DFT results

Ag2CdSnSTe3 (Cm), -3% [010] uniaxial strain, lateral dimensions fixed by r²SCANh → calculated E_gap 0.75 eV